Q: What does PBEsol give for Ru substituting for Al at the Σ5 (310)[001] symmetric tilt grain boundary in θ-CuAl2 (1.1 solute atoms per nm²) (remark: not checked against measurements; may include another fault beside the boundary)?
A: The segregation energy at the most favorable site relative to the corresponding bulk CuAl2 site, negative if segregating is -0.71 eV.